Computed values

formula	system	theory	remark	result
gaseous SbH2(OtBu)	name: (tert-butoxo)dihydridoantimony	G0W0@ωB97X-D3(BJ)//ωB97X-D3(BJ)	not checked against measurements	binding energy of occupied level 2 (counted from the highest, with levels of like energy grouped) 10.1 eV; binding energy of occupied level 3 (counted from the highest, with levels of like energy grouped) 10.6 eV; binding energy of occupied level 4 (counted from the highest, with levels of like energy grouped) 12.1 eV; binding energy of occupied level 5 (counted from the highest, with levels of like energy grouped) 12.5 eV; binding energy of occupied level 6 (counted from the highest, with levels of like energy grouped) 12.6 eV; binding energy of occupied level 7 (counted from the highest, with levels of like energy grouped) 13.2 eV
gaseous GaMe2(NiPr2)	name: (diisopropylamido)dimethylgallium	G0W0@ωB97X-D3(BJ)//ωB97X-D3(BJ)	not checked against measurements	binding energy of occupied level 2 (counted from the highest, with levels of like energy grouped) 9.8 eV; binding energy of occupied level 3 (counted from the highest, with levels of like energy grouped) 10.2 eV; binding energy of occupied level 4 (counted from the highest, with levels of like energy grouped) 11.6 eV; binding energy of occupied level 5 (counted from the highest, with levels of like energy grouped) 12.0 eV; binding energy of occupied level 6 (counted from the highest, with levels of like energy grouped) 12.5 eV; binding energy of occupied level 7 (counted from the highest, with levels of like energy grouped) 13.5 eV
gaseous BeBr2	name: beryllium dibromide	G0W0@ωB97X-D3(BJ)//ωB97X-D3(BJ)	not checked against measurements	binding energy of occupied level 2 (counted from the highest, with levels of like energy grouped) 11.9 eV; binding energy of occupied level 3 (counted from the highest, with levels of like energy grouped) 13.1 eV; binding energy of occupied level 4 (counted from the highest, with levels of like energy grouped) 13.8 eV; binding energy of occupied level 5 (counted from the highest, with levels of like energy grouped) 24.4 eV
gaseous AlCl2(OCH2CF3)	name: dichloro(2,2,2-trifluoroethoxo)aluminium	G0W0@ωB97X-D3(BJ)//ωB97X-D3(BJ)	not checked against measurements	binding energy of occupied level 2 (counted from the highest, with levels of like energy grouped) 12.1 eV; binding energy of occupied level 3 (counted from the highest, with levels of like energy grouped) 12.3 eV; binding energy of occupied level 4 (counted from the highest, with levels of like energy grouped) 12.5 eV; binding energy of occupied level 5 (counted from the highest, with levels of like energy grouped) 12.7 eV; binding energy of occupied level 6 (counted from the highest, with levels of like energy grouped) 13.6 eV; binding energy of occupied level 7 (counted from the highest, with levels of like energy grouped) 14.6 eV